First-principles data

Crystal & Space group & Case & lab value & Theory & Remark & Result \\
\hline
Br2 Cd2 Cl4 Cs1 K1 & I4/mmm, No. 139 & - & - & r2SCAN & doubtful: the cell and its end members may not have kept one structure & mixing energy relative to CsCdCl2Br and KCdCl2Br in the P4/mmm structure 1.237 meV/atom \\
Hf1 O3 Sr1 & Cmcm, No. 63 & using the SrPtO3 cell parameters & - & PBEsol & - & lowest Γ-point phonon frequency excluding acoustic modes (imaginary reported as negative) 53.54 cm-1; average high-frequency dielectric constant 4.557; static refractive index n(0) averaged over directions 2.135 \\
F4 In1 Lu3 O4 & P1, No. 1 & - & - & r2SCAN & - & mean interatomic distance between lutetium and its 7 nearest neighbouring atoms 2.246 angstrom \\
Al1 O4 V1 & F-43m, No. 216 & - & - & GW (G₀W₀@HSE06) & - & calculated band gap 7.04 eV \\
SrLuZn2Si2 & P-3m1 & on the lattice of SrLaZn2Si2 & - & r2SCAN & - & ρλ along the c-axis 119.1 10⁻¹⁶ Ω m² \\
Ca2 P1 Rh3 & R-3m, No. 166 & - & - & HSE06 & - & calculated band gap 0.00 eV \\
ordered AlAs0.5Sb0.5 & P3m1, No. 156 & -3.6% biaxial strain parallel to (10-10) & - & PBEsol & - & lowest Γ-point phonon frequency excluding acoustic modes (imaginary reported as negative) 38.94 cm-1 \\
Mn5 Sn1 & Cmmm, No. 65 & using the Mn5Ge cell parameters & - & PET-OMat-S (machine-learned potential) & without LO-TO splitting & maximum zone-center phonon frequency (no LO-TO splitting) 336 cm-1 \\
Cs2 Sn1 Zn1 & Cmcm, No. 63 & - & - & HSE06 & - & highest zone-center phonon frequency of the computed cell 226.4 cm-1 \\
Mo1 Ni1 Si3 Zr1 & Amm2, No. 38 & - & - & r2SCAN & - & lowest Γ-point phonon frequency excluding acoustic modes (imaginary reported as negative) 142.0 cm-1 \\
Al1 Cl6 Cs2 Na1 & Fm-3m, No. 225 & - & - & r2SCAN & - & mass per unit volume 3.220 g cm⁻³; nearest-neighbor distance averaged over all atoms 2.652 angstrom; a 10.29 angstrom; average distance from the Na site to its 6 nearest neighbors 2.799 angstrom \\
LiH & R3m & -3% biaxial strain in the (0001) plane & unstrained LiH (Fm-3m): static permittivity = 12.9 (298 K, lithium-7 isotope) & r2SCAN & - & ε_s 11.5 \\
Ni4 Rh1 Ta1 & F-43m, No. 216 & - & - & SCAN+rVV10 & doubtful: it includes the strain energy of another functional's geometry & ΔH_f -0.28 eV/atom \\
NaRuF6 & R-3 & -1% biaxial strain in the (0001) plane & - & r2SCAN & - & magnetic moment 0.38 μ_B/atom \\
Zr3S2Se2Te2 & C2/m & - & - & r²SCAN+D3(BJ) & - & ΔH_f -1.49 eV/atom \\
La1 S2 & Immm, No. 71 & - & La1 S2 (phase not stated): formation enthalpy = -148.3 kcal/mol (298 K) & r²SCAN+SOC & - & ΔH_f -2.13 eV/atom \\
K1 Nb3 O10 Sr2 & P4/mmm, No. 123 & - & - & PBEsol & without LO-TO splitting & maximum zone-center phonon frequency (no LO-TO splitting) 928 cm-1 \\
Sr4La2AlInO2 & I4/mmm & - & - & HSE06 & - & C33 98.20 GPa; C44 45.84 GPa; VRH Poisson's ratio 0.204; speed of sound (longitudinal, polycrystalline) 4.587 km/s; transverse wave speed c_T in a polycrystalline solid 2.795 km/s; Debye temperature derived from elastic moduli 306.3 K \\
As2 Ga3 In1 P1 Sb1 & Pm, No. 6 & - & - & PET-MAD-S 1.6 (machine-learned potential) & - & atomic volume 25.1 Å^3/atom \\
Ca3 Mg1 O4 & Cmmm, No. 65 & under uniaxial strain of +1.6% in the [001] direction, other dimensions fixed & - & PBEsol & - & strain energy E_s 2.196 meV/atom; uniaxial stress σ (positive in tension) 3.448 GPa \\
rock-salt InP & Fm-3m, No. 225 & -0.5% biaxial strain parallel to (110) & - & CHGNet 0.3.0 (machine-learned potential) & - & strain energy E_s 0.351 meV/atom; average of the two in-plane principal stresses (tension taken as positive) -0.539 GPa \\
S3 V2 & R-3c, No. 167 & at 6 GPa & - & GAM & - & atomic volume 15.1 Å^3/atom \\
In2Sc2AlN5 & R3m & - & - & r2SCAN & - & mass per unit volume 6.148 g cm⁻³; nearest-neighbor distance averaged over all atoms 2.220 angstrom; a 3.170 angstrom; lattice constant c 38.79 angstrom; average distance from the In site to its 6 nearest neighbors 2.296 angstrom \\
Cs1 Mg1 N3 O6 & R3, No. 146 & - & - & r2SCAN & doubtful & electron effective mass m* 4.15 m_0 \\
Os1 P1 Pd1 & F-43m, No. 216 & - & - & PBEsol & - & ΔH_f -0.25 eV/atom \\
Al1 In1 N4 Sc2 & R-3m, No. 166 & - & - & PBEsol & - & lowest Γ-point phonon frequency excluding acoustic modes (imaginary reported as negative) 117.8 cm-1; average high-frequency dielectric constant 8.518; static refractive index n(0) averaged over directions 2.919; birefringence (n_e − n_o) -0.038 \\
Sr2In2O5 & C2/m & - & - & optB88-vdW & doubtful: it includes the strain energy of another functional's geometry & ΔH_f -2.34 eV/atom \\
La1 P1 Pd1 & P-6m2, No. 187 & - & - & r2SCAN & - & density of states within about 0.2 eV of the Fermi energy 0.274 states/eV per atom; average electron speed at the Fermi level 3.261 10⁵ m/s; orientationally averaged unscreened plasma frequency 2.114 eV; in-plane Drude plasma frequency 2.276 eV; Drude plasma energy ħω_p along the c axis 1.744 eV; direction-averaged ρλ 44.53 10⁻¹⁶ Ω m² \\
ordered PtI0.5Br1.5 & P1, No. 1 & - & - & PET-OMat-S (machine-learned potential) & - & transverse wave speed c_T in a polycrystalline solid 0.661 km/s; Debye temperature derived from elastic moduli 66.20 K \\
ScAs3Se6 & R3m & on the lattice of ScSb3Se6 & - & HSE06+D3(BJ) & - & calculated band gap 0.67 eV \\
In1 O3 Y1 & Pnma, No. 62 & +3% biaxial strain parallel to (001) & - & HLE17 & - & calculated E_g (direct) 3.432 eV \\
Be1 Te2 Zn1 & P3m1, No. 156 & -1.5% biaxial strain parallel to (0001) & - & PET-OMat-S (machine-learned potential) & - & mean κ_lat (T = 300 K) 18.65 W m⁻¹ K⁻¹; κ_L perpendicular to c at room temperature 19.95 W m⁻¹ K⁻¹; lattice contribution to the c-axis thermal conductivity at room temperature 16.05 W m⁻¹ K⁻¹; average lattice thermal conductivity of the isotopically pure crystal at room temperature 20.30 W m⁻¹ K⁻¹ \\